crystal & method & remark & result \\
\hline
Se$_{0.83}$S$_{0.12}$Sn$_{0.05}$ glass & r2SCAN with HSE06's shift & a learned potential made the glass; this method failed a lab check: Tauc gap, between like materials & calculated optical band gap E$_g$ from the Tauc plot 1.40 eV \\
Si$_{0.69}$Al$_{0.16}$Na$_{0.15}$O$_{1.69}$ glass & r2SCAN with HSE06's shift & a learned potential made the glass & calculated optical band gap E$_g$ from the Tauc plot 6.62 eV; refractive index at a wavelength of 633 nm 1.489 \\